First-principles data

Li2 Si3 Zn1(11-20) surface (P3m1, no. 156), 4.1 Å film; PET-OMat-S (machine-learned potential); specific surface energy 0.73 J/m²
MoSeTe (P3m1), sheet, 2 layers; optB88-vdW; calculated direct gap E_g,dir 0.855 eV
CrB-type NbB(001) surface, 6.3 Å film; PBE; workfunction 3.56 eV; vs experiment: NbB (Cmcm): work function = 3.61 eV (298 K)
Hf1 Sn2(0001) surface (P6₂22, no. 180), 7.7 Å film; PBE; workfunction 4.03 eV
NaCl-type SrO(001) surface, 10.4 Å film; PBEsol; IP 3.64 eV
Ge4 S1 Se1 Te2 (Pm, no. 6), neutral Se antisite on the Te site (Se_Te) (site 1 of 2), under -1.5% of biaxial strain in the (010) plane (on the ordered crystal's own axes), 32-atom cell, from the pure elements; vdW-DF-C09 (remark: doubtful: it includes the strain energy of another functional's geometry); formation energy E_f -0.66 eV
Nb1 O4 Zr1 (P-4m2, no. 115); r2SCAN (remark: doubtful); DOS near E_F (about ±0.4 eV) 0.503 states/eV per atom
Co1 Fe2 Ni1 (Pmmm, no. 47); LDA (remark: doubtful: it includes the strain energy of another functional's geometry); formation energy 0.03 eV per atom
Ge1 Mo1 Si1 (I4mm, no. 107); PBEsol (remark: without LO-TO splitting); top zone-centre optical mode 365 cm⁻¹
ZrVSe2Te2 (Pm), sheet, 1 layer; PBE+D3(BJ); DOS near E_F (about ±0.2 eV) 0.530 states/eV per atom; spin polarization near the Fermi level 64.02 %; max. atomic spin moment m_s 1.400 μ_B
Al4 Cd1 O8 Zn1 (F-43m, no. 216); LDA; formation energy -2.86 eV per atom
delafossite CuInO₂(11-20) surface, 5.0 Å film; PBE; mean nearest-neighbor separation 1.902 Å; film thickness measured between the outermost atomic centers 3.311 Å; minimum interatomic distance 1.809 Å
Al2 As1 In1 P2 (P3m1, no. 156), neutral In antisite on the As site (In_As), 54-atom cell, from the pure elements; r2SCAN (remark: doubtful); formation energy E_f 3.64 eV
S2 Ti1 (P-3m1, no. 164); vdW-DF2 (remark: doubtful: it includes the strain energy of another functional's geometry); formation energy -1.44 eV per atom; vs experiment: formation enthalpy = -407.1 kJ/mol (hexagonal, 298 K)
C2 Si1 Ta1 (R3m, no. 160); optB86b-vdW; DOS near E_F (about ±0.4 eV) 0.341 states/eV per atom
HfZr2N3 (Immm); optB88-vdW; DOS near E_F (about ±0.4 eV) 0.319 states/eV per atom
Ag3 Cu4 Pt1(11-20) surface (R3m, no. 160), 5.4 Å film; PBEsol; specific surface energy 1.53 J/m²
Sb2SeTe2 (C2/m), (010) surface, 8.4 Å film; PBEsol; E_vac − E_CBM 4.29 eV
ordered Hf₀.₅Ti₀.₅O₂(100) surface (I-4m2, no. 119), 5.9 Å film; PBE+U; E_vac − E_CBM 3.46 eV
Pb1 S1 Se1 Sn1 (R3m, no. 160), substitutional Al on the Sn site (Al_Sn), 1 in 7; PBEsol; substitution energy -0.10 eV
O6 Sn1 Sr2 Zr1 (I4/m, no. 87); PBE; cell length a 5.779 Å; c-axis length 8.317 Å
η-Hf₃N₂(11-20) surface (R-3m, no. 166), 8.0 Å film; PBEsol; workfunction 3.24 eV
C2 Cr1 Ti1(11-20) surface (R-3m, no. 166), 8.8 Å film; BLYP; workfunction 4.17 eV
Ru2 Ta1 Ti1(110) surface (P4/mmm, no. 123), 4.4 Å film; LDA; workfunction 4.30 eV